Computed values

With r²SCAN with HSE06 band edges, we obtain for interstitial O in sodium metaphosphate (space group P-1, No. 2) (under the most favorable growth conditions for the defect) a formation energy with Fermi level in mid gap of 2.32 eV.